TM predicts that Ca2PN3 (space group Cmce, #64) has a theoretical band gap of 2.64 eV. HISS+SOC predicts that a sheet of BiTe2Br4 (space group P-1) (2 layers) has a theoretical band gap of 1.62 eV. vdW-DF3-opt1 predicts that a (10-11) slab of Bi2Zn2Ca (space group P-3m1, #164) (10.4 Å film) has a theoretical band gap of 0.16 eV. GAM predicts that the (100) surface of KCuO2 (space group Cmcm) (8.9 Å film) has a theoretical band gap of 0.31 eV. HSE12s gives a (101) slab of AgSr2 (space group I4/mcm, #140) (7.9 Å film) a theoretical band gap of 0.00 eV. HSE12 predicts that a (010) slab of CuAgLa2 (space group Pmn21, #31) (15.0 Å film) has a theoretical band gap of 0.00 eV. hybrid DFT (HSE06) gives a (001) film of Al4Ag2La3 (about 8 Å thick (on the ordered crystal's own axes)) a theoretical band gap of 0.00 eV. DFT (PBEsol) predicts that a (110) slab of CdCu2SiS2Se2 (space group Fmm2, #42) (11.1 Å film) has a theoretical band gap of 0.53 eV. HISS predicts that a sheet of Pt2TaS3Se3 (space group Cm, #8) (2 layers) has a theoretical band gap of 0.00 eV. r2SCAN+rVV10 predicts that ordered Ba0.5Ca0.5As (space group P-6m2, #187) has a theoretical band gap of 0.17 eV. hybrid DFT (HSE06) predicts that Cd3ZnTe4 (space group Cm) has a theoretical band gap of 1.70 eV. r2SCAN+D3(BJ) gives a (100) slab of Pt2IrMo3 (space group P2/m, #10) (14.6 Å film) a theoretical band gap of 0.00 eV. DFT (r2SCAN) predicts that the (100) surface of YNiO3 (space group Pnma) (5.5 Å film) has a theoretical band gap of 0.43 eV. HISS gives RhSrAs (space group P213, #198) a theoretical band gap of 0.00 eV. hybrid DFT (HSE06) predicts that a (100) slab of Pt2BaAs2 (space group I4/mmm, #139) (4.5 Å film) has a theoretical band gap of 0.00 eV. PBEsol+DMFT gives Cr2MnAg2S6 (space group C2/m, #12) a theoretical band gap of 1.07 eV. PBEsol+DMFT predicts that the (100) surface of NdCo2B2 (space group I4/mmm) (3.5 Å film) (remark: 4f levels left out) has a theoretical band gap of 0.00 eV. DFT (r2SCAN) predicts that Zn6AuCu2Ta3 (space group Cmmm, #65) has a theoretical band gap of 0.00 eV. hybrid DFT (HSE06) gives a (100) slab of SnKH (space group Ama2, #40) (7.0 Å film) a theoretical band gap of 1.45 eV. PBEsol+DMFT gives Cu2MoO5 (space group C2/m) a theoretical band gap of 2.40 eV. hybrid DFT (HSE06) predicts that a (100) slab of Ru2HfSi2 (space group I4/mmm, #139) (6.1 Å film) has a theoretical band gap of 0.00 eV. hybrid DFT (HSE06) predicts that Bi4Zn2Sr2CaBa (space group Cm, #8) has a theoretical band gap of 0.28 eV. hybrid DFT (HSE06) gives SnAu2BaSe3S (space group P1, #1) a theoretical band gap of 1.74 eV. DFT (PBEsol) gives a (100) slab of Cr2CaSrO8 (space group I-4m2, #119) (11.1 Å film) a theoretical band gap of 2.36 eV. hybrid DFT (HSE06) gives the (100) surface of Zr2AuGe2 (space group P4/mbm) (13.6 Å film) a theoretical band gap of 0.00 eV. GAM gives the (100) surface of In5AsSb4 (space group I-4) (5.1 Å film) a theoretical band gap of 0.17 eV. hybrid DFT (HSE06) gives a (100) slab of ordered Zr0.5Ti0.5Si2 (space group Pmma, #51) (5.4 Å film) a theoretical band gap of 0.00 eV. DFT (r2SCAN) gives a (100) slab of Ge2Te2S (space group Cmc21, #36) (3.8 Å film) a theoretical band gap of 0.00 eV. HSEsol predicts that TlRbCsSb (space group Imm2, #44) has a theoretical band gap of 0.35 eV. HSE06+D3(BJ) predicts that UNI (space group P4/nmm, #129) (remark: doubtful) has a theoretical band gap of 1.09 eV. DFT (r2SCAN) gives a (001) slab of ZnSr2O3 (space group C2/c, #15) (5.9 Å film) a theoretical band gap of 2.33 eV. HISS gives the (11-20) surface of KIrF6 (space group R-3m) (3.8 Å film) a theoretical band gap of 3.03 eV.